First-principles data

surface-hydroxylated α-Al2O3(0001) with bridge-bonded OH at an areal density of 15.3 nm⁻², band of the O-H stretch of weakly hydrogen-bonded OH bonded to two Al (one mode per cell) at the reacting site after the step O-H* + SiPh(OMe)3 → O-SiPh(OMe)2* + MeOH, cell area 1.4 nm² by PBEsol (remark: such values missed their lab check in r2SCAN+rVV10; the product may have lower forms) -> harmonic wavenumber 3651 1/cm
monoclinic hafnium oxide [P21/c, #14], Ag interstitial defect (Ag_i), charge +2, spin 1/2, about Ci symmetry, nucleus: O with 3 Hf at 2.03 to 2.14 Å, 4.74 Å from the atom with the most spin, mean of 2 alike by PBEsol on HSE06 geometries -> ¹⁷O A_iso -2.08 MHz, uniaxial hyperfine constant b of the oxygen-17 nucleus (A∥ = a + 2b) -1.84 MHz, CQ(¹⁷O) 0.51 MHz, local spin population from Voronoi analysis 0.012 electrons
HI on F-precovered Mo(110) (10.7 F/nm²), surface cell area 1.12 nm² by rev-vdW-DF2 (remark: this method missed its lab check on clean surfaces; an adsorbed state may be short-lived; the layer has a lower arrangement that the search missed) -> adsorbate binding energy (negative = attractive) -0.58 eV, adsorption energy difference from the bare surface (positive if weaker) 0.33 eV
amorphous phase of In-Ga-Zn-O with 1:4:1 cation stoichiometry, In atom (with a share of the trapped electrons; neighbours O at 2.14, 2.23, 2.35 and 2.62 Å; nearest metal Zn at 2.90 Å; 4.02 Å from the defect) at interstitial H (charge -1; as a hydroxyl; nearest metals Zn at 2.4 Å, Ga at 2.5 Å, In at 2.6 Å, Zn at 2.7 Å and Zn at 2.7 Å) by r2SCAN (remark: not checked against measurements; a learned potential made the glass; it may ionize in a larger cell; metals trap two of the electrons, and in HSE06 such forms are almost never as stable as charge +1; without the cell's charged background, about 0.2 eV higher per unit of positive charge; with the core hole its sign may differ) -> initial-state In 1s core-level shift (CLS) from the mean In binding energy in the defect-free film -0.10 eV, In 1s binding energy shift in the initial-state approximation, relative to the same atom without the defect -0.39 eV